Q: What does HISS+SOC give for Ti4AlSiC2 [P-6m2]?
A: The calculated band gap Eg is 0.00 eV.

Task: estimate the SevenNet-l3i5 (machine-learned potential) result for CoPt2Ni2 [I4mm].
Answer: Voigt–Reuss–Hill shear modulus 73.29 GPa, E_VRH 197.6 GPa, elastic modulus C11 328.6 GPa, elastic modulus C12 130.9 GPa, elastic modulus C13 195.9 GPa and elastic modulus C33 249.5 GPa

Q: What does DFT-PBEsol give for KRbGa2Te4 [I422]?
A: The E_form is -0.67 eV atom⁻¹.

Q: What does DFT (LDA) give for Ga2STe2 [Imm2] (external pressure of 4 GPa)?
A: The V/N is 24.7 A^3/atom.

Task: estimate the HISS result for Li2RaPbSe4 [I-42m].
Answer: bulk modulus 33 GPa

Q: What does PET-OMat-S (machine-learned potential) give for ScCuNiSn [F-43m]?
A: The E_form is -0.46 eV atom⁻¹.

Task: estimate the DFT-HSE06 result for Hg2MgZn3S6 [Cm].
Answer: mean Zn–neighbor distance (4 nearest neighbors) 2.385 Å and mean Mg–neighbor distance (4 nearest neighbors) 2.449 Å

Task: estimate the optB88-vdW result for rutile molybdenum dioxide ([110], [001] shear strain component = +2.4%).
Answer: magnetic moment per atom 0.65 μB per atom

Task: estimate the MACE-MPA-0 (machine-learned potential) result for chalcopyrite silver indium telluride (-1.6% biaxial strain parallel to (100)).
Answer: E(ε) − E(0) 1.753 meV per atom and average in-plane stress (tensile positive) -0.507 GPa

Q: What does DFT-PBEsol give for GaSbO4 [F-43m] (remark: doubtful: two programs disagree under PBEsol; without LO-TO splitting)?
A: The highest phonon wavenumber at q = 0 (without LO–TO splitting) is 981 cm^-1.

Measurements on Ni3Si (Pm-3m) find a formation enthalpy of -149.1 kJ/mol (298 K).
Task: estimate the DFT-HSE06 result for L12 trinickel silicide (remark: doubtful: it includes the strain energy of another functional's geometry).
Answer: E_form -0.40 eV atom⁻¹

Q: What does DFT-HSE06 give for NbNiCuAl [F-43m]?
A: The elastic modulus C44 is 92.43 GPa, the Poisson's ratio (Hill) is 0.350, the aggregate compressional wave velocity VP is 5.905 km s⁻¹, the isotropic aggregate VS is 2.838 km s⁻¹ and the Debye temperature ΘD from the average sound velocity is 398.6 K.